At the HSE level, the (11-20) surface of TlMnAsI6 (space group P312) (14.6 Å film) shows a largest spin moment on one atom of 4.499 μB. According to GGA-PBEsol, a neutral vacancy on the rhodium sublattice (V_Rh) in tetragonal Rh2Si2Yb (space group I4/mmm, no. 139) (25-atom simulation cell, with respect to the elemental phases) has a defect formation energy of 3.02 eV.